Simulation summary

Task: estimate the r²SCAN result for interstitial Hf near the interface of monoclinic HfO2(001) on amorphous SiO2 (1.1 Å into the amorphous SiO2 from interface 2, bonded to 5 O at charge +4, bonded to 6 O at charge -2) (remark: one site in one model; one charge is only metastable; includes a wider rearrangement of the stack; the defect moves or rebonds away from this site; the same calculation in HSE06 missed its lab check).
Answer: defect level (0/-1) measured from the valence band edge of monoclinic HfO$_2$ 4.92 eV, defect level (0/-2) measured from the valence band edge of monoclinic HfO$_2$ 4.81 eV and defect level (-1/-2) measured from the valence band edge of monoclinic HfO$_2$ 4.70 eV